- amorphous Ga2O3, Ga atom (bonded to 4 O; 3.79 Å from the defect) at an O vacancy holding one H (charge +1; as H on metal; the missing O was bonded to 3 Ga; nearest metals Ga at 1.8 Å, Ga at 1.9 Å, Ga at 2.4 Å, Ga at 3.3 Å and Ga at 3.6 Å): r2SCAN meta-GGA (remark: not checked against measurements; a learned potential made the glass; without the cell's charged background, about 0.2 eV higher per unit of positive charge; with the core hole its sign may differ) Ga 1s binding energy shift without final-state effects, relative to the Ga average in the defect-free film 0.30 eV, Ga 1s binding energy shift without final-state effects, relative to the same atom in the absence of the defect 0.12 eV
- adsorbate-free Cu(111), O atom (bonded to C; O-C 1.17 Å; one of 2 alike) of intact adsorbed tricarbonyl(1,3-cyclohexadiene)ruthenium, surface coverage 1.14 nm⁻²: r2SCAN+rVV10 (remark: at best metastable, as a reacted form is lower) perpendicular height above the outermost heavy atom of the adsorbate-free substrate 2.5 Å
- amorphous HfO2 with 6.7 F per nm², etch step *HfF5 + *O + HF(g) + H2O(g) → *HfF5-F + *O-H + H2O(g) (HF splitting its H-F bond over HfF5 and O, with H2O as the proton's relay), at a site where one Hf atom starts bonded to F at 1.89, F at 2.06, F at 2.09, F at 2.15, F at 2.16, O at 1.96 Å, 1.19 nm² cell: r2SCAN+rVV10 (remark: not checked against measurements; a better way to the gas may need less; one patch of a glass that a learned potential made; one site of one small amorphous model; the surface is metastable, as it has a lower form) desorption energy of the volatile product 1.00 eV
- Mg-substituted perovskite SrHfO₃ (1 Mg on Sr sites per 8 formula units), stress-free, space group Pm, pseudocubic axes a ≤ b ≤ c: DFT-LDA (remark: the same calculation in r2SCAN+rVV10 missed its lab check) a-axis soft-mode frequency 94 cm⁻¹, frequency of the soft mode polarized along b 191 cm⁻¹, polar soft-mode frequency ωSM along c 189 cm⁻¹, proportion of the ionic dielectric response along a arising from the soft phonon 0.10, relative weight of the soft mode in the phonon part of the permittivity (E ∥ b) 0.25, soft-mode dielectric strength normalised to the sum over all polar phonons (E ∥ c) 0.13
- elementary step cyclo[CH₂CH₂CH₂CHCH]* → cyclo[CH₂CH₂CHCHCH]* + H* on the Al/Rh-terminated RhAl(110) surface: harmonic transition-state theory on RPBE//rev-vdW-DF2 log10(kf/s⁻¹) at 200 °C 4.8, log10(kf/s⁻¹) at 300 °C 6.3, log10(kf/s⁻¹) at 400 °C 7.3, log10 of the reverse reaction rate per site in s⁻¹ at unit coverages and 300 °C 7.2, log10 of the reactive uptake coefficient per gas-surface collision at T = 300 °C -11.2
- amorphous SiO₂ surface with an OH density of 4.1 nm⁻², (cyclopentadienyl)tris(dimethylamido)hafnium adsorbed on a full inhibitor layer of butyltrihydroxysilane (bound by Si(nBu)(OH)3 + H* → SiC4H11O2* + H2O; 2.8 per nm²), simulation cell cross-section 1.45 nm²: transition-state theory on ωB97M-V//r2SCAN+rVV10 (remark: not checked against measurements; one patch of a glass that a learned potential made; the slab has a lower form; with estimated vibrations) Arrhenius Ea for molecular desorption at 250 °C 1.02 eV, lg(k_des/s⁻¹), molecular desorption, T = 150 °C 6.9, lg(k_des/s⁻¹), molecular desorption, T = 250 °C 9.3, lg(k_des/s⁻¹), molecular desorption, T = 350 °C 10.8
- As-doped wurtzite AlN (4.17% anion substitution), σ = 0, Al₄₈N₄₆As₂ supercell, monodomain: HSE06 hybrid DFT (remark: the same calculation in r2SCAN+rVV10 missed its lab check) d33 4.9 pm/V, d31 -2.0 pm/V, d15 -2.6 pm/V, d33,f of a substrate-clamped film along the c axis 3.85 pm/V
- gaseous RuO2, name: ruthenium dioxide: r2SCAN-D4//ωB97X-D3(BJ) singlet-to-triplet electronic energy change 0.05 eV
- 4H-silicon carbide, Oᵢ-Al_Si associate, 4H polytype, charge 0, spin 1/2, on the quasi-cubic site of Si, about Cs symmetry, nucleus: Si with 1 O at 1.67 Å and 3 C at 1.83 to 1.85 Å, 2.63 Å from the atom with the most spin: HSE06 hybrid DFT ∫(ρ↑ − ρ↓) dV over the atom's Voronoi cell 0.014 electrons, l = 0 projected spin population in the atom's PAW sphere 0.005 electrons, spin-up minus spin-down p occupation in the atom's PAW sphere 0.008 electrons, Nd↑ − Nd↓ in the atom's PAW sphere 0.004 electrons
- gas-phase dissociation HfCl(NMe2)2 → Hf(NMe2)2 + Cl: B2GP-PLYP-D3(BJ)//ωB97X-D3(BJ) (remark: not checked against measurements) bond dissociation energy at 0 K 5.21 eV
- Sn at the coincidence interface of Al(111) with Al2-terminated α-Al2O3(0001), 1 solute per 0.83 nm², 3:1 surface unit cell match, twist angle 30°, Al₂O₃ strain 2.8% and 2.8%: RPBE (remark: not checked against measurements; an idealized interface, with no sites tried inside the Al2O3; the interface's composition is only metastable) min E_seg vs. substitutional solute in bulk Al (E_seg < 0: segregation favored) -0.20 eV
- CuInP2S6-type monolayer of CuInP2Se6, in a form that is antipolar, with alternate rows of cells reversed, on the polar form's lattice: r2SCAN+rVV10 (remark: not checked against measurements) total energy referenced to the polar configuration -19.7 meV per 10-atom cell
- Ni(CH3N(CH3)CH2CHN(CH3)CH3)Cl2 adsorbed on Ni-terminated δ-Ni2Si(100) (axes b < a < c): optB88-vdW//rev-vdW-DF2 (remark: the same calculation in rev-vdW-DF2 missed its lab check; some starts fell apart, so it may be short-lived) formation energy relative to Ni(s), CH₄(g), NH₃(g), HCl(g) and H₂(g) 1.71 eV
- a 2-atom Ni cluster on bare α-Al2O3(0001), lowest form found, unreacted with the surface: r2SCAN+rVV10 (remark: this method missed its lab check; the flat form isn't level) binding energy per atom relative to isolated adatoms (positive = bound) 0.67 eV, energy to remove one atom from the cluster as an isolated adatom 1.35 eV, formation energy per atom relative to the bulk metal 2.14 eV, per-atom atomization energy of the supported cluster, to free atoms and the bare surface 2.71 eV
- amorphous In-Ga-Zn oxide (In:Ga:Zn = 4:2:3), In atom (bonded to 6 O; 3.76 Å from the defect) at interstitial H (charge -1; as a hydroxyl; nearest metals In at 2.6 Å, In at 2.7 Å, In at 3.0 Å, Zn at 3.0 Å and In at 3.2 Å): r2SCAN meta-GGA (remark: such values missed their lab check, which had only other elements; a learned potential made the glass; metals trap two of the electrons, and in HSE06 such forms are almost never as stable as charge +1) C_Q(¹¹⁵In) -207 MHz, electric-field-gradient (EFG) asymmetry η 0.68
- gas-phase protolysis MoH2Cp2 + HCl → MoH2CpCl + CpH: ωB97M-V//ωB97X-D3(BJ) Eckart tunnelling correction κ for the highest-energy TS at 100 °C 1, Eckart tunnelling correction κ for the highest-energy TS at 200 °C 1, Eckart tunnelling correction κ for the highest-energy TS at 300 °C 1, Eckart tunnelling correction κ for the highest-energy TS at 400 °C 1